We ran HSE on Y2ZnAl (space group Amm2) and found that its mean density of states in a window of roughly ±0.4 eV centred on EF is 0.697 states/eV per atom. When S substituting for B in MoB3 (space group R-3m) (1 in 24) is calculated with r²SCAN, the mean density of states in a window of roughly ±0.4 eV centred on EF is 0.231 states/eV per atom. We ran GGA-PBEsol on Ag₃PtCu₂Al₁₀ (space group Amm2) and found that its mean density of states in a window of roughly ±0.4 eV centred on EF is 0.368 states/eV per atom and its ΔH_mix relative to Ag₂CuAl₅ (Cmmm) and Pt₂CuAl₅ (Cmmm) is 8.363 meV/atom. When a Si-for-Ge substitution (Si_Ge) (9-fold site) in LaRh₆Ge₄ (space group P-6m2) (Si doping level: 8.33%) is calculated with HSE, the mean density of states in a window of roughly ±0.4 eV centred on EF is 0.284 states/eV per atom. When the neutral Li interstitial (Liᵢ) in CuPt-ordered In₀.₅Ga₀.₅Sb (space group R3m) (supercell size: 28 atoms) is calculated with rev-vdW-DF2, the mean density of states in a window of roughly ±0.4 eV centred on EF is 0.164 states/eV per atom. We ran LDA on tetragonal rutile VO₂ and found that its mean density of states in a window of roughly ±0.4 eV centred on EF is 0.657 states/eV per atom, its spin polarization near EF is 48.93 % and its maximum site-projected spin moment is 0.722 μ_B. We ran HSE on a neutral Au vacancy (V_Au) in PtAu₄ (space group I4/m) (supercell size: 30 atoms) and found that its mean density of states in a window of roughly ±0.4 eV centred on EF is 0.271 states/eV per atom. When Ti₂Fe₂Co₇Au (space group Pm) (distant dopant pair) is calculated with r²SCAN (remark: doubtful), the mean density of states in a window of roughly ±0.4 eV centred on EF is 0.910 states/eV per atom, the spin polarization near EF is -50.56 %, the total magnetic moment per cell is 31.32 μ_B, the maximum site-projected spin moment is 3.185 μ_B and the pairwise interaction energy ΔE_int (positive = repulsive) is -0.409 eV.